{"formula": "low-density a-InGaZnO4 model with ρ = 4.75 g·cm⁻³", "case": "O atom (bonded to 2 In and 2 Zn at 1.98 to 2.13 Å), defect-free, quenched sample 5", "xc": "LAK on r2SCAN geometries", "remark": "such values missed their lab check; a learned potential made the glass", "¹⁷O quadrupole coupling constant (C_Q) [MHz]": -2.23}